According to r2SCAN ΔSCF on r2SCAN+rVV10 geometries, a surface Si atom (bonded to 3 Si, and to I of the adsorbate; 0.4 Å below the adsorbate-free surface's top heavy atom; one of 2 alike) beside intact adsorbed HfI4 on clean Si(100)-p(2×2) with buckled dimers (coverage 0.85 per nm²) (remark: its lab check passed, but had no case like this) has a Si 2p3/2 BE (vs. E_vac of the adsorbate-free surface, one-point calibration to experiment) of 105.01 eV, a ΔBE(Si 2p3/2) vs. the substrate peak of 0.77 eV, a Si 2p3/2 XPS shift due to initial-state effects, measured from the substrate's own peak of 0.78 eV and a relaxation contribution to the Si 2p3/2 chemical shift with respect to the substrate peak of -0.01 eV.
At the PBEsol ΔSCF on r2SCAN+rVV10 geometries level, a Si atom (in Cl2HSi; bonded to H and 2 Cl, and to O of the surface) of the adsorbed product of the step O-H* + SiHCl3 → O-SiHCl2* + HCl on am-SiO2 with a surface OH concentration of 4.1 per nm² (coverage 0.69 per nm²) (remark: its lab check passed, but had no case like this; one small patch, and a learned potential made the glass; the surface is metastable, as it has a lower form; the product may have lower forms) shows a Si 2p3/2 BE (vs. E_vac of the adsorbate-free surface, one-point calibration to experiment) of 108.85 eV and a ΔBE(Si 2p3/2) vs. the substrate peak of 0.26 eV.